Within rev-vdW-DF2, the band of the bend of OH bonded to Ru and Si (one mode per cell) at the reacting site before the step O-Ru(C5H5)* + H2O + H2O → O-Ru(OH)* + CpH + H2O (earlier: RuCp2 binds at O-H and loses Cp as CpH) on OH-terminated α-cristobalite SiO2(101) with 4.9 single Si-OH groups per nm² (A_cell = 1.6 nm²) (remark: not checked against measurements) is found to have an absolute IR intensity A per cell (E-field perpendicular to the surface) of 0.2 km/mol.

Within DFT-PBEsol, the band of the bend of SiH bonded to three Si (2 modes per cell) at the reacting site after the step GeH3CH3(g) → GeH2CH3* + H* (at the two atoms of one dimer (bare Si and bare Si)) on clean Si(001)-2×1 (2.4 nm² cell) (remark: not checked against measurements; the product may have lower forms) is found to have an absolute IR intensity A per cell (E-field perpendicular to the surface) of 0.4 km/mol.

The band of the bend of OH bonded to two Zn (mixed with the bend of OH bonded to Ga and In; the lower in wavenumber of 2 such; one mode per cell) at the reacting site before the step O-SiH2(NEt2)* + H2O → O-SiH2(OH)* + HNEt2 (earlier: SiH2(NEt2)2 binds at O-H and loses NEt2 as HNEt2) on InGaZnO4 (amorphous, surface OH: 6.9 nm⁻²) (A_cell = 1.2 nm²) was studied in DFT-PBEsol (remark: not checked against measurements; one small patch, and a learned potential made the glass), where its absolute IR intensity A per cell (E-field perpendicular to the surface) equals 0.1 km/mol.

The band of the C-C stretch of C bonded to three C and Mo (mixed with the bend of CH bonded to two C and three Mo; one mode per cell) at the reacting site after the step Pt(MeCp)Me3 → Pt(MeCp)Me2* + Me* on bare Mo(110) (1.1 nm² cell) was studied in r2SCAN+rVV10 (remark: not checked against measurements; other bonds also changed, which the equation doesn't show; the product may have lower forms), where its absolute IR intensity A per cell (E-field perpendicular to the surface) equals 0.3 km/mol.

The band of the rock of CH3 bonded to Si (mixed with the antisymmetric Si-C stretch of CH3 bonded to Si; the 3rd highest in wavenumber of 3 such; 2 modes per cell) at the reacting site after the step S-H* + SiMe3(NMe2) → S-SiMe3* + HNMe2 on zinc-blende ZnS(110), with one H2S for each top Zn, a third of them split into SH and H (1.2 nm² cell) was studied in DFT-PBEsol (remark: not checked against measurements; the product may have lower forms; rough, from few k-points), where its in-plane infrared intensity Ix + Iy per cell equals 4.7 km/mol.

Within rev-vdW-DF2, the band of the wag of NH2 bonded to Hf and Si (the 2nd highest in wavenumber of 3 such; one mode per cell) at the reacting site before the step N-H* + N-HfCl3* → (N)2HfCl2* + HCl (earlier: HfCl4 binds at N-H and loses Cl as HCl) on β-phase Si3N4 (0001) surface with areal densities of 6.0 NH2/nm² and 6.0 NH/nm² (A_cell = 1.5 nm²) (remark: not checked against measurements) is found to have an absolute IR intensity A per cell (E-field perpendicular to the surface) of 25 km/mol.

The band of the antisymmetric Mo-F stretch of F bonded to Mo (one mode per cell) at the reacting site before the step O-MoF5* + H2O → O-MoF4(OH)* + HF (earlier: MoF6 binds at O-H and loses F as HF) on hydroxylated m-HfO2(-111) (2.3 terminal OH and 2.3 μ-OH per nm²) (A_cell = 1.3 nm²) was studied in rev-vdW-DF2 (remark: not checked against measurements; other bonds also changed, which the equation doesn't show), where its absolute IR intensity A per cell (E-field perpendicular to the surface) equals 0.0 km/mol.

The band of the bend of CH bonded to two C and Co (mixed with the C-C stretch of CH bonded to two C and Co; the highest in wavenumber of 6 such; 2 modes per cell) at the reacting site after the step CoCp(CO)2 → Co(C5H5)(CO)* + CO* on pristine Rh(111) (A_cell = 1.0 nm²) was studied in DFT-PBEsol (remark: not checked against measurements; the product may have lower forms), where its absolute IR intensity A per cell (E-field perpendicular to the surface) equals 0.4 km/mol.

The band of the antisymmetric Si-C stretch of CH3 bonded to Si (mixed with the rock of CH3 bonded to Si; one mode per cell) at the reacting site after the step SiMe3Cl → SiMe3* + Cl* on pristine α-Al2O3(0001) (A_cell = 1.4 nm²) was studied in r2SCAN+rVV10 (remark: not checked against measurements; other bonds also changed, which the equation doesn't show; the product may have lower forms), where its absolute IR intensity A per cell (E-field perpendicular to the surface) equals 0.1 km/mol.

Within DFT-PBEsol, the band of the symmetric C-H stretch of CH3 bonded to Si (3 modes per cell) at the reacting site after the step SiMe3(NMe2) → SiMe3* + NMe2* on bare Ag(111) (1.2 nm² cell) (remark: not checked against measurements; the product may have lower forms) is found to have an absolute IR intensity A per cell (E-field perpendicular to the surface) of 11 km/mol.

Within r2SCAN+rVV10, the band of the antisymmetric deformation of CH3 bonded to Ir (mixed with the umbrella of CH3 bonded to N; antisymmetric deformation of CH3 bonded to Si; 2 modes per cell) at the reacting site after the step SiMe3* → SiMe2* + Me* (earlier: SiMe3(NMe2) dissociates at its bond to NMe2) on bare Ir(111) (1.0 nm² cell) (remark: not checked against measurements; the product may have lower forms) is found to have an absolute IR intensity A per cell (E-field perpendicular to the surface) of 1.3 km/mol.

The band of the Si-H stretch of SiH bonded to two Cl and Ge (one mode per cell) at the reacting site after the step SiH2Cl2(g) → SiHCl2* + H* (at the two atoms of one dimer (bare Ge and bare Ge)) on adsorbate-free Ge(001)-(2x1) (A_cell = 2.6 nm²) was studied in rev-vdW-DF2 (remark: not checked against measurements; the product may have lower forms), where its absolute IR intensity A per cell (E-field perpendicular to the surface) equals 0.7 km/mol.

The band of the rock of CH2 bonded to C and Ru (mixed with the skeletal bend at CH bonded to two C, Pt and Ru; Ru-C stretch of CH bonded to two C, Pt and Ru; the lower in wavenumber of 2 such; one mode per cell) at the reacting site after the step Pt(MeCp)Me3 → C9H15Pt* + H* (Pt(MeCp)Me3 dissociates at a C-H bond of the ring's methyl) on bare Ru(0001) (1.0 nm² cell) was studied in rev-vdW-DF2 (remark: not checked against measurements; the product may have lower forms), where its absolute IR intensity A per cell (E-field perpendicular to the surface) equals 0.0 km/mol.

Within rev-vdW-DF2, the band of the Si-H stretch of SiH bonded to two Ge and Si (one mode per cell) at the reacting site after the step PH3(g) → PH2* + H* (at the two atoms of one dimer (bare Si and bare Si)) on clean 2×1-reconstructed Si0.25Ge0.75(001) surface (A_cell = 2.5 nm²) (remark: not checked against measurements; the product may have lower forms) is found to have an absolute IR intensity A per cell (E-field perpendicular to the surface) of 13 km/mol.

The band of the Hf-N stretch of NH bonded to Al and Hf (one mode per cell) at the reacting site after the step N-H* + N-Hf(NH2)3* → (N)2Hf(NH2)2* + NH3 (earlier: HfCl4 binds at N-H and loses Cl as HCl, then NH3 replaces the grafted group's Cl with NH2, releasing HCl (three times)) on AlN(10-10) surface with each top-layer Al capped by one NH2 and each top-layer N by one H (A_cell = 0.9 nm²) was studied in rev-vdW-DF2 (remark: not checked against measurements; the product may have lower forms; less sure, as it couples to atoms that were held), where its absolute IR intensity A per cell (E-field perpendicular to the surface) equals 16 km/mol.

The band of the scissor of CH2 bonded to C and N (mixed with the antisymmetric deformation of CH3 bonded to C; 2 modes per cell) at the reacting site after the step Si-H* + Hf(NEtMe)4 → Si-Hf(NEtMe)3* + HNEtMe on (2×1)-reconstructed Si0.5Ge0.5(100) surface with each dimer atom capped by a single H (A_cell = 1.2 nm²) was studied in DFT-PBEsol (remark: not checked against measurements; one random arrangement of the alloy; the product may have lower forms; rough, from few k-points), where its in-plane infrared intensity Ix + Iy per cell equals 9.1 km/mol.